Simulation summary

BEEF-vdW gives Mg2ZnN2 (I4/mmm) an average volume per atom of 16.6 Å³/atom.